formula & system & functional & remark & result \\
\hline
amorphous InGaZnO4 of low density (4.75 g/cm³) & In atom (with a share of the trapped electrons; neighbours O at 2.09, 2.11, 2.22 and 2.33 Å; nearest metal In at 2.86 Å; 2.14 Å from the defect) at an O vacancy (charge 0; the missing O was bonded to 3 In; nearest metals In at 1.9 Å, In at 2.1 Å, In at 2.4 Å, Ga at 3.3 Å and Ga at 3.6 Å) & LAK ΔSCF on r2SCAN geometries & not checked against measurements; a learned potential made the glass & core-level In 3d binding-energy shift (relative to its element's mean in the defect-free film) -0.11 eV \\
a-SiO$_{2}$-coated a-InGaZnO$_{4}$ & In atom (bonded to 4 O at 2.09 to 2.15 Å and 1 F at 2.10 Å; bonded to the added F; 0.8 Å into the amorphous InGaZnO4 from the interface) at an O vacancy with added 2 F (charge 0; 1.3 Å into the amorphous InGaZnO4 from the interface) in a stack & HSE06 ΔSCF & atoms' shifts narrowly missed their lab check; one small model of the interface & core-level In 3d binding-energy shift (relative to the same atom without the defect) 0.41 eV \\